DFT results

Crystal & Space group & Theory & Lowest Γ-point optical phonon frequency from a machine-learned potential (negative if imaginary) [cm^-1] & Highest Γ-point phonon frequency without LO-TO splitting (machine-learning potential) [cm^-1] & Lowest vibrational wavenumber among modes that double the unit cell (machine-learned force field, negative when imaginary) [cm^-1] & MLIP minimum phonon frequency ω$_{min}$ (negative if imaginary, otherwise 0) [cm^-1] & Maximum phonon frequency (machine-learning potential) [cm^-1] & Average phonon frequency from a machine-learning interatomic potential [cm^-1] \\
\hline
Cu$_2$BeSnTe$_4$ & I$\bar{4}$2m & a learned potential, harmonic, on a structure that the potential relaxed and DFT didn't & 53 & 487 & 36 & 0 & 491 & 161 \\